Calculated properties

According to r2SCAN+rVV10, tetragonal Ca4LaCu4O8Cl2 (space group #139) has a bulk modulus K of 104 GPa. At the r2SCAN+rVV10 level, monoclinic Li4P2Se6 (space group #12) shows a bulk modulus K of 25 GPa. According to PBEsol, rhombohedral Hf2NiAl3 (space group #166) has a bulk modulus K of 139 GPa. At the r2SCAN level, Cr2B9P13 (space group P3m1) shows a bulk modulus K of 151 GPa. According to r2SCAN, orthorhombic Pt3Ag2 (space group #63) has a bulk modulus K of 193 GPa. According to r2SCAN, VS (space group P1) has a bulk modulus K of 84 GPa. At the r2SCAN level, monoclinic Ni9Pd2B10 (space group #12) shows a bulk modulus K of 261 GPa. At the r2SCAN+rVV10 level, tetragonal Be4PTe2I (space group #121) shows a bulk modulus K of 58 GPa.